crystal, space group, system, method, remark, result
gas-phase ion-pair formation e⁻ + VH(OEt)3 → VH(OEt)2⁻ + OEt⁺ (rearranged) + e⁻, -, -, PBE0-D3(BJ)//ωB97X-D3(BJ), not checked against measurements, thermochemical threshold energy at 0 K 8.86 eV
polar o-ZrO2 with 6.25% of the cations replaced by Ga and 1.56% of the O sites left vacant as compensation, -, "(001) thin film, in-plane biaxial strain -2%, one Zr30Ga2O63 quasirandom supercell, homogeneous ferroelectric switching with the path passing through the tetragonal polymorph", r2SCAN+rVV10, -, mean travel of the anions relative to the cations 0.519 Å; effective charge of an anion over its travel -2.05 e
rhombohedral PZT 50/50, R3m, Fe dopant on a Ti site, r2SCAN with HSE06 band edges, such peaks were too low in GaN; this method missed its lab check on levels, emission peak if radiative (electron capture at charge +1) 1.86 eV
Si-site N near the boundary between SiO2 and polar-face 4H-SiC, -, "site bound to 4 C in 4H-SiC, 0.6 Å from interface 2, where its (000-1) carbon face meets SiO2", r2SCAN meta-GGA, one site in one model; includes a wider rearrangement of the stack; the same calculation in HSE06 missed its lab check, transition level above valence band of 4H-SiC (+1/0) 1.47 eV; transition level above valence band of 4H-SiC (0/-1) 2.11 eV